Computed values

Within r2SCAN+U+rVV10, Rb2MnCl4F2 (I4/mmm, #139) is found to have a distance to the next valence band of its spin of 0.40 eV. Rb2CoNpO6 (I4/mmm) was studied in r2SCAN+U, where its distance to the next valence band of its spin equals 0.05 eV. Within r2SCAN+U+rVV10, RbTl2WCl8 (rubidium thallium tungsten chloride) (P2/m, #10) is found to have a distance to the next valence band of its spin of 0.11 eV. Within r2SCAN, Ba2CaIrO6 (Fm-3m) is found to have a distance to the next valence band of its spin of 0.26 eV. RbSrCrF6 (rubidium strontium chromium fluoride) (Imma, #74) was studied in r2SCAN+U, where its distance to the next valence band of its spin equals 0.00 eV and its distance to the valence top of the other spin equals 1.87 eV. Within r2SCAN, BaAg(SeO3)2 (C2/c, #15) is found to have a distance to the next valence band of its spin of 0.08 eV. Rb2CrAgH6 (P-3m1) was studied in r2SCAN, where its distance to the next valence band of its spin equals 0.00 eV. MnTcBr6 (manganese technetium bromide) (P-31m, #162) was studied in r2SCAN+U+rVV10, where its distance to the next valence band of its spin equals 0.00 eV. SrZnCoF6 (P-31c) was studied in r2SCAN+U, where its distance to the next valence band of its spin equals 0.00 eV and its distance to the valence top of the other spin equals 0.83 eV. Within r2SCAN+U, CeMoO4Cl (P21/c, #14) is found to have a distance to the next valence band of its spin of 0.00 eV and a distance to the valence top of the other spin of 1.80 eV. Within r2SCAN+U, Zn4CoO5 (P3m1) is found to have a distance to the next valence band of its spin of 0.00 eV. Within r2SCAN+U, NaCuNi2F8 (sodium copper nickel fluoride) (Cmmm, #65) is found to have a distance to the next valence band of its spin of 0.00 eV.